Computed values

Q: What does LDA give for ZrTiVN3 [P3m1]?
A: The E_f is -2.1 eV per atom.

Task: estimate the LDA result for NaLiRu2O6 [C2] (remark: doubtful: it includes the strain energy of another functional's geometry).
Answer: E_f -1.5 eV per atom

Task: estimate the rev-vdW-DF2 result for AlSe2 [P1].
Answer: E_f -0.6 eV per atom

Q: What does N12 give for Ti2TaW5 [P42/mmc]?
A: The E_f is 0.0 eV per atom.